Simulation summary

1. AuBaSe3 in P21/m, no. 11: r2SCAN+rVV10 (remark: elastically unstable) elastic stiffness constant C11 45.0 GPa, elastic stiffness constant C12 13.5 GPa, elastic stiffness constant C13 9.4 GPa, elastic stiffness constant C22 75.4 GPa, elastic stiffness constant C23 12.1 GPa, elastic stiffness constant C33 32.3 GPa
2. Sn2Sr2AsP in P4mm, no. 99: r2SCAN+rVV10 N(EF) with SOC 0.27 per eV per atom
3. AgMgLa6 in I4/mmm, no. 139: r2SCAN first-neighbor distance r(La–Ag) 3.38 angstrom, first-neighbor distance r(La–Mg) 3.38 angstrom, minimum La–La interatomic distance 3.74 angstrom
4. LuI3O9 in P21/c, no. 14: r2SCAN effective mass of conduction electrons along a direction inclined 6° to the reciprocal lattice vector a* 2.3 m0, electron effective mass me* along the b direction 3.2 m0, conduction-band effective mass at 6° from the c axis 5.0 m0
5. Mg5Ag4 in P63/mcm: r2SCAN interband contribution to ε2 at 3 eV 5.5, interband contribution to ε2 at 5 eV 1.6
6. Pd3RhLa2Si4 in P-4m2, no. 115: r2SCAN mean atoms-in-molecules (AIM) basin volume for La 20.5 Å3, mean atoms-in-molecules (AIM) basin volume for Rh 19.9 Å3, mean atoms-in-molecules (AIM) basin volume for Pd 20.0 Å3, mean atoms-in-molecules (AIM) basin volume for Si 15.1 Å3
7. Zn3Au4Sc2 in C2/m, no. 12: r2SCAN first-neighbor distance r(Au–Zn) 2.58 angstrom, first-neighbor distance r(Sc–Au) 2.79 angstrom
8. ZrNiTe2 in Cmce, no. 64: HSE06 calculated fundamental gap including spin–orbit effects 0.00 eV